formula	space group	method	result
C18H4N2O4	P21/c	r2SCAN+rVV10 shifted to the HSE06 gap	computed onset–gap separation (E_onset − E_gap) 0.11 eV; E_onset (direct absorption, α = 10/μm) 3.06 eV; direct absorption coefficient at 589 nm 0.00 per μm; ideal solar cell efficiency for a 0.5 μm thick absorber with direct absorption only 11.6 %
Ta5GaB2	I4/mcm	r2SCAN meta-GGA	distance between nearest boron atoms 2.12 angstrom; minimum Ta–B interatomic distance 2.41 angstrom; minimum Ta–Ga interatomic distance 2.68 angstrom
FeZr2F11	Ibam	HSE06 hybrid DFT	magnitude of the largest Fe magnetic moment within atomic spheres 4.10 μ_B; magnitude of the largest F magnetic moment within atomic spheres 0.10 μ_B
Zr2Pd3	Cmcm	r2SCAN meta-GGA	Re ε_r at 633 nm wavelength 2.5; imaginary permittivity ε″ at 633 nm 10
ScHfSnC	P-3m1	r2SCAN meta-GGA	unsigned quadrupole coupling constant (QCC) of Hf 516 MHz; frequency of the uppermost Hf NQR line 110 MHz; Sn-site V_zz -32.5 ×10²¹ V/m²; electric field gradient asymmetry η at the tin nucleus 0.00
Mg2CuAu4In	R-3m	r2SCAN meta-GGA	L* (CIELAB colour) 90; colour parameter a* -3; colour coordinate b* 1; C*_ab 3
Rh2AgSn2	P4/mbm	r2SCAN meta-GGA	average Rh Bader charge -0.68 e; average Ag Bader charge 0.04 e; average Sn Bader charge 0.67 e
KAuCl2	R-3m	r2SCAN+rVV10	minimum Au–Cl interatomic distance 2.27 angstrom; minimum K–Cl interatomic distance 3.08 angstrom
AcAgHg	P-6m2	r2SCAN meta-GGA	reflectivity for light of wavelength 450 nm 47 %; reflectivity for light of wavelength 550 nm 69 %; reflectivity for light of wavelength 633 nm 73 %; reflectivity for light of wavelength 650 nm 73 %
Mg6CdZnO8	P4/mmm	r2SCAN meta-GGA	bulk modulus K 166 GPa
C8H9I3O2Te	P-1	r2SCAN+rVV10	heat of formation -0.16 eV atom⁻¹
Rh2HfGa	I4/mmm	r2SCAN meta-GGA	11 component of the elastic stiffness tensor in Voigt notation 279 GPa; 12 component of the elastic stiffness tensor in Voigt notation 174 GPa; 13 component of the elastic stiffness tensor in Voigt notation 165 GPa; 33 component of the elastic stiffness tensor in Voigt notation 292 GPa; 44 component of the elastic stiffness tensor in Voigt notation 96.4 GPa; 66 component of the elastic stiffness tensor in Voigt notation 139 GPa
Na2NiSi4O10	P-1	r2SCAN+U	Ni 3d PDOS per atom integrated over occupied states 8.2; normalized first moment of the occupied Ni 3d projected density of states about the VBM -2.24 eV; Si 3p PDOS per atom integrated over occupied states 0.9; normalized first moment of the occupied Si 3p projected density of states about the VBM -5.37 eV; O 2p PDOS per atom integrated over occupied states 5.2; normalized first moment of the occupied O 2p projected density of states about the VBM -3.47 eV
Cs4ThO4	C2/m	r2SCAN+rVV10	electron DOS mass m_de 0.65 m0; N_c at room temperature 1.3e+19 cm⁻³; energy separation to the next conduction band 1.03 eV; valence-band hole effective mass 2.6 m0; m_h* (DOS) 5.2 m0; valence band effective density of states N_v at room temperature 3e+20 cm⁻³
Ba2MnSbSe5	Cmc21	r2SCAN+rVV10	N(E_F) 0.41 per eV per atom
RbK2Ag3Bi2	R-3m	r2SCAN+rVV10	dE_g/dP -115 meV/GPa; computed volume deformation potential of the band gap a_V 2.52 eV; computed dE_g^dir/d ln V 2.52 eV; K 22.0 GPa
CuMnCl6	C2/m	r2SCAN+U+rVV10	heat of formation -0.83 eV atom⁻¹
C12H20N14Ni	P-1	r2SCAN+rVV10 shifted to the HSE06 gap	n_∞ 1.81; electronic contribution to the dielectric constant 3.27; refractive index at 589 nm 1.85; birefringence Δn at long wavelengths 0.418; double refraction for 589 nm light 0.470; Abbe's number 22
BaCo(PO4)2	C2/m	HSE06 hybrid DFT	computed E_gap 2.10 eV
Y2MnRh4Ge3	P-4m2	r2SCAN meta-GGA	Y-site V_zz 2.09 ×10²¹ V/m²; electric field gradient asymmetry η at the yttrium nucleus 0.38; Mn-site V_zz 1.26 ×10²¹ V/m²; electric field gradient asymmetry η at the manganese nucleus 0.00; unsigned quadrupole coupling constant (QCC) of Mn 10.1 MHz; frequency of the uppermost Mn NQR line 3.02 MHz
Sc4RuCu3	P4/mmm	r2SCAN meta-GGA	wavelength of the dip in R(λ) 420 nm; R_min at the reflectivity dip 34 %
Sc3MgO	Cm	r2SCAN meta-GGA	Sc 3d PDOS at E_F (states/eV/Sc atom) 0.98; O 2p PDOS at E_F (states/eV/O atom) 0.031
HfTi5Pd6	Cmmm	r2SCAN meta-GGA	N(E_F) 0.81 per eV per atom
CrAsF	Pc	r2SCAN+rVV10	volumetric mass density 4.88 g/cm³
Sc4PSe3	I4/mmm	r2SCAN meta-GGA	ε_2 at 3 eV excluding the intraband (Drude) term 4.3; ε_2 at 5 eV excluding the intraband (Drude) term 8.6
C11H10ClN3O	P-1	r2SCAN+rVV10	ΔE(VB1–VB2) 0.01 eV
TiGeSi	Cmcm	r2SCAN meta-GGA	Ti-site V_zz 0.22 ×10²¹ V/m²; electric field gradient asymmetry η at the titanium nucleus 0.92; unsigned quadrupole coupling constant (QCC) of Ti 1.29 MHz; frequency of the uppermost Ti NQR line 0.251 MHz; Ge-site V_zz 14.9 ×10²¹ V/m²; electric field gradient asymmetry η at the germanium nucleus 0.26
C17H21NO	P-1	r2SCAN+rVV10	computed E_gap 3.43 eV
CaAgBi	P63mc	r2SCAN+rVV10	Ca-site V_zz 0.48 ×10²¹ V/m²; electric field gradient asymmetry η at the calcium nucleus 0.00; unsigned quadrupole coupling constant (QCC) of Ca 0.478 MHz; frequency of the uppermost Ca NQR line 0.102 MHz; Ag-site V_zz 2.18 ×10²¹ V/m²; electric field gradient asymmetry η at the silver nucleus 0.00
K3Ce3ThSe8	R-3m	HSE06 hybrid DFT	computed min. direct gap 3.02 eV
FeGe2	C2/m	r2SCAN meta-GGA	heat of formation 0.13 eV atom⁻¹
SrMg5Ni2	Immm	r2SCAN meta-GGA	unsigned quadrupole coupling constant (QCC) of Ni 1.72 MHz; frequency of the uppermost Ni NQR line 0.873 MHz